Computed values

Crystal  Space group  Method  B0 [GPa]
SrB2Te4  Cccm  GGA-PBEsol  31
BaMgPF  P4/nmm  PET-OMAD-S (machine-learned potential)  48
CaLa2AuAl3Ge2  Amm2  GGA-PBEsol  72
intermetallic HfTaNbMo3  Cmm2  GGA-PBEsol  211
RbCaCO3F  P-6m2  vdW-DF3-opt2  57
MgCd4Se5 (magnesium cadmium selenide)  I-4m2  GGA-PBEsol  51
InAl2AsBi2  P3m1  GGA-PBEsol  46
YLu3Co4C4 (yttrium lutetium cobalt carbide)  I-42m  MACE-MPA-0 (machine-learned potential)  156
CsK3S2 (cesium potassium sulfide)  P-4m2  GAM  17
SrIn2P2 (strontium indium phosphide)  R-3m  PET-OMat-S (machine-learned potential)  50
Sr2CdO3 (strontium cadmium oxide)  I4/mmm  AM05  94
ScAg2Si2 (scandium silver silicide)  I4/mmm  PET-OMat-S (machine-learned potential)  100
BaZnOSe  P3m1  PET-MAD-S 1.6 (machine-learned potential)  56
LaYCo  Immm  HSE06 hybrid DFT  43
Na2ScO6Cl  R-3  rVV10  122
MgPb4S5 (magnesium lead sulfide)  Immm  r2SCAN meta-GGA  59
HfSe2IBr  C2  MACE-MPA-0+D3(BJ) (machine-learned potential)  25
MgHg2Se3 (magnesium mercury selenide)  P63mc  GGA-PBEsol  49
Cd3Hg2Te5 (cadmium mercury telluride)  R3m  Stillinger-Weber (force field)  42
Ba2GeSiN4  I-4  PET-OMAD-S+D3(BJ) (machine-learned potential)  127
Sr6Bi3I2Br  C2/m  PET-OMat-S (machine-learned potential)  19
Al2SSe2  I41md  rev-vdW-DF2  28
Rb4SeTe  R-3m  vdW-DF3-opt1  15
Pd3AlGa2O6  C2/m  GGA-PBEsol  193